Computed values

compound & space group & system & method & distance between the Zn-O neighbours that the load stretches most (at 0% shear strain) [Å] & distance between the Zn-O neighbours that the load stretches most (at 1.4% shear strain) [Å] & distance between the Zn-O neighbours that the load stretches most (at 3.5% shear strain) [Å] & distance between the Zn-O neighbours that the load stretches most (at 7% shear strain) [Å] & distance between the Zn-O neighbours that the load stretches most (at 10.5% shear strain) [Å] & distance between the Zn-O neighbours that the load stretches most (at 14% shear strain) [Å] \\
\hline
hexagonal ZnO & P6$_3$mc, hexagonal & hexagonal wurtzite, shear plane (0001), shear direction [2$\bar{1}$$\bar{1}$0], cell otherwise free to deform & r2SCAN meta-GGA & 1.973 & 1.974 & 1.974 & 1.975 & 1.977 & 1.980 \\